I-doped SnO₂ (P42/mnm, 3.12% of O sites substituted, 1.7×10²¹ cm⁻³), periodic charge-neutral dopants, lattice of the undoped crystal from r2SCAN, site point group m, no spin-orbit coupling; r²SCAN (remark: not checked against measurements; the host is distorted throughout the cell; another form is close in energy, and other methods may prefer it); theoretical first moment of the I p gap-state energy referenced to the VBM: 0.44 eV; theoretical lower edge of the I p gap level relative to the VBM: 0.28 eV; theoretical top of the in-gap I p band, measured from the valence band maximum: 0.54 eV; in-gap I p-level filling: 100 %; I-atom weight of the I p gap level: 32 %